Simulation summary

Crystal	Space group	Theory	Result
Li5Te2Br	Imm2, No. 44	r²SCAN	volume per atom 24.5 A^3/atom
Hf2CN	R-3m, No. 166	HSE	volume per atom 12.0 A^3/atom
EuIn23As8Se23Br	Cm, No. 8	r²SCAN+rVV10	ρ 5.32 g/cm³; E_compound − E_competing phases 44 meV/atom; cohesive energy 3.32 eV atom⁻¹
beta-MoO3	P21/c	HSE	net magnetic moment μ 0.00 μ_B/atom